DFT results

cesium copper iron chloride (Cs$_{2}$CuFeCl$_{6}$) in Imm2 was studied in r2SCAN, where its largest local moment equals 3.85 Bohr magnetons, its magnetisation μ$_{0M}$ equals 0.00 T and its energy change from FM to the most stable non-FM ordering equals -18 meV per magnetic atom.